Calculated properties

According to r2SCAN, Au3 C6 Li1 Na2 [R32] (remark: doubtful: two programs disagree under PBEsol) has a R at 589 nm of 18.71 % and a 589 nm extinction coefficient of 0.008. According to TM, diiron silicide [P$\bar{6}$2m] has a R at 589 nm of 57.90 %, a refractive index at a wavelength of 589 nm of 2.900, a 589 nm extinction coefficient of 3.513, a refractive index at a wavelength of 193 nm of 2.014 and a 193 nm extinction coefficient of 2.159. According to BEEF-vdW, Au5 Hf3 [P4/mmm] has a R at 589 nm of 50.10 %, a refractive index at a wavelength of 589 nm of 3.290, a 589 nm extinction coefficient of 2.823, a refractive index at a wavelength of 193 nm of 1.738 and a 193 nm extinction coefficient of 2.336. At the r2SCAN level, As2 In4 N1 P1 [P$\bar{4}$m2] shows a R at 589 nm of 28.51 %, a refractive index at a wavelength of 589 nm of 3.098, a 589 nm extinction coefficient of 0.734, a refractive index at a wavelength of 193 nm of 1.616 and a 193 nm extinction coefficient of 2.355. According to r2SCAN, YPd2Pb2 [I4/mmm] has a R at 589 nm of 45.36 %, a refractive index at a wavelength of 589 nm of 2.580, a 589 nm extinction coefficient of 2.464, a refractive index at a wavelength of 193 nm of 1.145 and a 193 nm extinction coefficient of 2.147. According to mBJ, lanthanum yttriate [Pm$\bar{3}$m] has a R at 589 nm of 21.70 %, a refractive index at a wavelength of 589 nm of 2.714, a 589 nm extinction coefficient of 0.267, a refractive index at a wavelength of 193 nm of 1.662 and a 193 nm extinction coefficient of 1.317. According to r2SCAN, stannite Cu$_{2}$HgSnSe$_{4}$ [I$\bar{4}$2m] (+1% biaxial strain parallel to (001)) has a R at 589 nm of 28.32 %, a refractive index at a wavelength of 589 nm of 2.742, a 589 nm extinction coefficient of 1.139, a refractive index at a wavelength of 193 nm of 2.079 and a 193 nm extinction coefficient of 1.689. At the HSE06+BSE level, orthorhombic perovskite bismuth indate [Pna2$_{1}$] shows a R at 589 nm of 19.73 % and a refractive index at a wavelength of 589 nm of 2.598. According to rev-vdW-DF2, Ti2Zr2S7Se [P3m1] has a R at 589 nm of 44.58 %, a refractive index at a wavelength of 589 nm of 3.003, a 589 nm extinction coefficient of 2.377, a refractive index at a wavelength of 193 nm of 1.468 and a 193 nm extinction coefficient of 1.910. At the PBEsol level, Ag2 Hg1 S3 Se1 Sn1 [Pm] shows a R at 589 nm of 23.60 %, a 589 nm extinction coefficient of 0.781, a refractive index at a wavelength of 193 nm of 1.919 and a 193 nm extinction coefficient of 1.766. According to PBEsol, ThCuPO [P4/nmm] (-1% biaxial strain in the (110) plane) has a R at 589 nm of 42.92 %, a refractive index at a wavelength of 589 nm of 4.353, a 589 nm extinction coefficient of 1.361, a refractive index at a wavelength of 193 nm of 2.606 and a 193 nm extinction coefficient of 2.131. According to r2SCAN0, CuAu-ordered copper indium disulfide [P$\bar{4}$m2] (+0.5% [110] uniaxial strain) has a R at 589 nm of 23.29 %, a refractive index at a wavelength of 589 nm of 2.864, a 589 nm extinction coefficient of 0.041, a refractive index at a wavelength of 193 nm of 2.959 and a 193 nm extinction coefficient of 1.328. Experimentally, unstrained CuInS2 (chalcopyrite, I-42d) has a refractive index of 2.6.